compound	symmetry	system	method	result
NbAu(111) surface	Cmme	top layer Nb, then Au	DFT-r2SCAN	outward relaxation of surface Nb atoms relative to the slab center -0.30 angstrom
β-AuSe(100) surface	-	top layer Se, then 2 Au	r2SCAN+rVV10	outward relaxation of surface Se atoms relative to the slab center 0.05 angstrom
Ti2In5	P4/mbm	(110) surface, ending in 2 In (out of TiIn2) over Ti (out of TiIn2) and 2 In	DFT-r2SCAN	outward relaxation of surface In atoms relative to the slab center 0.06 angstrom
NdRh2Si2(103) surface	I4/mmm	top layer Rh, then Si	DFT-r2SCAN	outward relaxation of surface Rh atoms relative to the slab center -0.27 angstrom
Yb2Pb	P63/mmc	(11-20) surface, ending in Yb2Pb over Yb2Pb	DFT-r2SCAN	outward relaxation of surface Pb atoms relative to the slab center 0.04 angstrom
Zr5Sb3S(0001) surface	P63/mcm	top layer a half-occupied layer of Zr2S, then Zr3Sb3	DFT-r2SCAN	outward relaxation of surface Zr atoms relative to the slab center -0.28 angstrom; outward relaxation of surface S atoms relative to the slab center -0.06 angstrom
SrPdP	P63/mmc	(10-10) surface, ending in half a plane of Sr over PdP	DFT-r2SCAN	outward relaxation of surface Sr atoms relative to the slab center -0.29 angstrom
ilmenite-type MgSnO3(01-12) surface	-	top layer 2 O, then MgSn	DFT-r2SCAN	outward relaxation of surface O atoms relative to the slab center -0.03 angstrom
La2ZnTiO6	P21/c	(010) surface, ending in O over O and La	DFT-r2SCAN	outward relaxation of surface O atoms relative to the slab center -0.27 angstrom
RbSc3F10(001) surface	Pmma	top layer a half-occupied layer of Sc, then Rb	DFT-r2SCAN	outward relaxation of surface Sc atoms relative to the slab center -1.25 angstrom
CaTa2O6(201) surface	Pnma	top layer 2 O, then 2 O and Ca	DFT-r2SCAN	outward relaxation of surface O atoms relative to the slab center 0.00 angstrom
CrGeWO6	P42nm	(110) surface, ending in O (out of 3 O) over 2 O (out of 3 O) and Cr2Ge2W2O6	r2SCAN+U	outward relaxation of surface O atoms relative to the slab center 0.11 angstrom
Ca3Si2P4(10-1) surface	P21/c	top layer Si, then SiP	DFT-r2SCAN	outward relaxation of surface Si atoms relative to the slab center -0.90 angstrom
BeCdGe2P4(100) surface	I-4	top layer a half-occupied layer of P, then P	DFT-r2SCAN	outward relaxation of surface P atoms relative to the slab center -0.09 angstrom
SrBi2Nb2O9(100) surface	Cmc21	top layer a half-occupied layer of O, then Bi	DFT-r2SCAN	outward relaxation of surface O atoms relative to the slab center 0.02 angstrom
NaPb2IO6(001) surface	P21/c	top layer Pb, then O	DFT-r2SCAN	outward relaxation of surface Pb atoms relative to the slab center -0.26 angstrom
BaSc2(SeO3)4	P-1	(001) surface, ending in half a plane of BaSc over 2 O	DFT-r2SCAN	outward relaxation of surface Ba atoms relative to the slab center -0.57 angstrom; outward relaxation of surface Sc atoms relative to the slab center -1.32 angstrom
Sr3V2H2O5(001) surface	Immm	top layer O, then Sr	DFT-r2SCAN	outward relaxation of surface O atoms relative to the slab center -0.01 angstrom
Ca2BiO2(AsO4)	Cmc21	(110) surface plane, top layer O, then CaO	DFT-r2SCAN	outward relaxation of surface O atoms relative to the slab center -0.15 angstrom
Ga2Ti7O6(010) surface	C2/m	top layer Ga2Ti7O6, then Ga2Ti7O6	DFT-r2SCAN	outward relaxation of surface Ga atoms relative to the slab center 0.12 angstrom
LaY3As4(201) surface	Cmmm	top layer LaY3As4, then LaY3As4	r2SCAN+rVV10	outward relaxation of surface As atoms relative to the slab center 0.03 angstrom; outward relaxation of surface La atoms relative to the slab center 0.06 angstrom; outward relaxation of surface Y atoms relative to the slab center -0.15 angstrom
CsUZrTe5(010) surface	Pmma	top layer a half-occupied layer of Cs, then 2 Te	r2SCAN+rVV10	outward relaxation of surface Cs atoms relative to the slab center -0.43 angstrom
YbOs2Si2(103) surface	I4/mmm	top layer Os, then Si	DFT-r2SCAN	outward relaxation of surface Os atoms relative to the slab center -0.13 angstrom
Ti6C5(001) surface	C2/m	top layer a half-occupied layer of C, then 3 Ti	DFT-r2SCAN	outward relaxation of surface C atoms relative to the slab center -0.24 angstrom